Q: What does DD-PBE0 on HSE06 geometries give for Ag(Zn)–Li(Zn) in wurtzite ZnO in P63mc (charge 0, spin 1, about Cs symmetry)?
A: The N↑ − N↓ summed over all Ag atoms is 0.59 electrons, the N↑ − N↓ summed over all Li atoms is 0.00 electrons, the N↑ − N↓ summed over all O atoms is 1.37 electrons and the N↑ − N↓ summed over all Zn atoms is 0.04 electrons.